Calculated properties

We ran HSE on BaPbTi<sub>2</sub>O<sub>6</sub> (barium lead titanium oxide) (Pmm2) (+1.6% biaxial strain in the (010) plane, other dimensions held) and found that its calculated energy gap is 3.3 eV.
When SrZnOsO<sub>4</sub> (strontium zinc osmium oxide) (I4mm) (at 6 GPa) is calculated with r²SCAN+SOC, the density of electronic states g(E) within roughly 0.2 eV on either side of the Fermi level is 0.389 states/eV per atom.
When rock-salt AsSn (Fm-3m) is calculated with WC, the density of electronic states g(E) within roughly 0.2 eV on either side of the Fermi level is 0.343 states/eV per atom and the mean carrier speed at the Fermi energy is 14.07 10⁵ m/s.
We ran r²SCAN on CMoNNb (R3m) and found that its density of electronic states g(E) within roughly 0.2 eV on either side of the Fermi level is 0.372 states/eV per atom and its mean carrier speed at the Fermi energy is 5.398 10⁵ m/s.
When the Fe-Pd-Ni-Pt compound FePdNiPt (P4/mmm) (+2.4% biaxial strain in the (001) plane) is calculated with GGA-PBEsol, the cell volume per atom is 13 Å^3/atom.
We ran PET-MAD-S 1.6 (machine-learned potential) on YGaAl<sub>4</sub>N<sub>6</sub> (yttrium gallium aluminum nitride) (Cm) and found that its cell volume per atom is 12 Å^3/atom.
When the Hf-Ga compound HfGa<sub>4</sub> (Im-3m) is calculated with GGA-PBE, the density ρ is 6.141 g/cm^3, the mean NN distance is 2.718 Å, the lattice parameter a is 6.277 Å and the average Hf-site bond length (8 nearest neighbors) is 2.718 Å.
We ran vdW-DF-cx on Ga<sub>5</sub>AlAs<sub>6</sub> (gallium aluminum arsenide) (Cm) and found that its calculated energy gap is 0.6 eV.
When W<sub>3</sub>MoO<sub>12</sub> (tungsten molybdenum oxide) (P4) (+1% biaxial strain in the (001) plane) is calculated with PET-OMAD-S (machine-learned potential), the strain energy per atom is 1.116 meV atom⁻¹ and the mean in-plane normal stress in the tension-positive convention is 1.319 GPa.
We ran PET-MAD-S 1.6 (machine-learned potential) on Zr<sub>3</sub>C<sub>2</sub> (zirconium carbide) (P6<sub>3</sub>/mmc) and found that its lowest q = 0 optical phonon frequency ν<sub>opt</sub> (minus sign if imaginary) is -27.32 cm⁻¹.
We ran PBE0 on CuGaHfO<sub>6</sub>Ti (R3) and found that its calculated E<sub>g</sub>^dir is 3.081 eV.
When TaWS<sub>4</sub> (tantalum tungsten sulfide) (P-6m2) is calculated with LDA, the density of electronic states g(E) within roughly 0.2 eV on either side of the Fermi level is 0.388 states/eV per atom.